Sr₃CaZn₂N₃Cl₃ [Cm] was studied in PET-MAD-S 1.6+D3(BJ) (machine-learned potential), where its E_form equals -1.41 eV/atom. Within MGGAC, GaAl₂P₃ [Imm2] is found to have a calculated direct band gap of 2.621 eV. Within hybrid DFT (HSE06), CaMg₂P₂ [P3̄m1] is found to have a calculated E_g of 2.11 eV. Sc2InYN4 [C2/m] was studied in hybrid DFT (HSE06), where its calculated direct band gap equals 2.240 eV.